We ran HSE06 on tetragonal AgAlSiS4 in No. 82 and found that its E_f is -0.8 eV atom⁻¹.
When Ba4La2Fe3GaO12F2 in P4mm is calculated with r²SCAN+U, the E_f is -2.9 eV atom⁻¹.
When tetragonal RbNi12CuZn9Sb2 in No. 99 is calculated with r2SCAN, the E_f is -0.2 eV atom⁻¹.
We ran r²SCAN+D4 on Bi6MoO9Cl6 in P21/m and found that its E_f is -1.6 eV atom⁻¹.
When VZn in Cmme is calculated with r2SCAN, the E_f is -0.1 eV atom⁻¹.
We ran r²SCAN+D4 on rhombohedral Li4Th2Bi2Te3 in No. 166 and found that its E_f is -1.0 eV atom⁻¹.
We ran r2SCAN on triclinic Zn18InZr20N40 in No. 1 and found that its E_f is -1.1 eV atom⁻¹.
We ran r2SCAN on FeSi16H12 in P-1 and found that its E_f is 0.1 eV atom⁻¹.